Calculated properties

With PBEsol, we obtain for BaSrZr2O6 (P4/mmm, no. 123) (under biaxial strain of +2% in the (001) plane, other dimensions fixed) (remark: doubtful) an energy difference ΔE with respect to the unstrained lattice of 13.23 meV per atom. With PBEsol, we obtain for TaNb2Si3C6 (P3m1, no. 156) a density of states within about 0.4 eV of the Fermi energy of 0.279 states/eV per atom. Calculations on TiMoS2Se2 (P-6m2, no. 187) with PBE+D3(BJ) yield a theoretical band gap of 0.00 eV. Calculations on NbWS3Te (Pmm2, no. 25) (under uniaxial strain of +1.6% in the [001] direction) with PBE+D3(BJ) (remark: doubtful) yield a density of states within about 0.4 eV of the Fermi energy of 0.456 states/eV per atom. Calculations on Au2InSb (P21/m, no. 11) with MACE-MPA-0 (machine-learned potential) yield a ΔH_f of -0.13 eV atom⁻¹. Calculations on BaC2 (P6/mmm, no. 191) with r²SCAN (remark: doubtful) yield a ΔH_f of 1.23 eV atom⁻¹. In the lab, BaC2 (I4/mmm) shows a formation enthalpy of -74.057 kJ/mol (298 K). Calculations on NbP (Fm-3m, no. 225) with PET-OMAD-S (machine-learned potential) yield an energy relative to the I41md phase of 422.3 meV per atom. Calculations on La2CoSnO6 (Fm-3m, no. 225) with PBEsol yield a density of states within about 0.2 eV of the Fermi energy of 0.615 states/eV per atom, a spin polarisation in the vicinity of the Fermi level of -80.78 % and a maximum local spin moment of 2.417 μB. Calculations on Na2Li3F5 (I4/mmm, no. 139) (-1.5% (001) biaxial strain) with PET-MAD-S 1.6 (machine-learned potential) yield a mean atomic volume of 9.7 A^3/atom. With SevenNet-l3i5 (machine-learned potential), we obtain for RuRhAl2 (P2/m, no. 10) (P2/m-ordered) a ΔH_f of -0.94 eV atom⁻¹. Calculations on BiCuSeO (P4/nmm, no. 129) with optB88-vdW yield a CBM effective mass of 0.27 m₀. Calculations on 14H-SiC (-1.6% (0001) biaxial strain) with MACE-MPA-0 (machine-learned potential) yield an energy difference ΔE with respect to the unstrained lattice of 9.826 meV per atom and an average in-plane stress (tensile positive) of -9.541 GPa. With PET-OMAD-S (machine-learned potential), we obtain for Nb4AsP3 (C2, no. 5) a softest optical mode frequency at q = 0 (negative if unstable) of 129.5 cm⁻¹. With PBEsol, we obtain for Ru3Rh2Al5 (P4/mmm) (+1% biaxial strain in the (100) plane) a c-axis length of 15.03 angstrom, a theoretical density of 8.038 g/cm3, a ⟨d_NN⟩ of 2.575 angstrom, a minimum first-shell distance around Rh of 2.605 angstrom, a longest Rh–neighbour distance in the first coordination sphere of 2.606 angstrom and a strain perpendicular to the (100) plane of -0.800 %. With MACE-MPA-0 (machine-learned potential), we obtain for cubic perovskite BaGeO3 (Pm-3m, no. 221) (starting from the C2/m structure) an energy relative to the Pm-3m phase of 0.00 meV per atom. Calculations on FeRu (Pm-3m) with revPBE yield a theoretical band gap of 0.00 eV. With GFN1-xTB (tight binding), we obtain for Si5CGe4 (R3m, no. 160) (+1% (0001) biaxial strain) a density of states within about 0.2 eV of the Fermi energy of 0.057 states/eV per atom, an energy difference ΔE with respect to the unstrained lattice of 2.436 meV per atom and an average in-plane stress (tensile positive) of 1.915 GPa. With PBE, we obtain for MnFeAs (P4/nmm, no. 129) (under uniaxial strain of +3% in the [110] direction) a mean lateral strain ε_lat of -0.512 %. With PBE, we obtain for LiScZn2O4 (Pmmm) (on the lattice of LiScMn2O4) a ⟨d_NN⟩ of 2.027 angstrom and an average distance from the Zn site to its 4 nearest neighbors of 1.918 angstrom. Calculations on ErYHgCd (F-43m) with PET-OMat-S (machine-learned potential) yield a ΔH_f of -0.41 eV atom⁻¹. With LDA, we obtain for In4C2Ge (R3m, no. 160) a ΔH_f of 0.84 eV atom⁻¹. Calculations on KSnAsCl2 (P-6m2, no. 187) with PET-OMat-S (machine-learned potential) yield an elastic tensor component C44 of 6.14 GPa. Calculations on an isolated sheet of WMoO6 (uniaxial ε = -1.2% along the shortest lattice translation) with PW91 (remark: doubtful) yield an electron affinity χ of 6.88 eV. Calculations on Bi2Mn2O3Se2 (I4/mmm, no. 139) (under uniaxial strain of +3% in the [100] direction) with HSE06 (remark: not the ground state) yield a magnetization M of 1.11 μ_B/atom.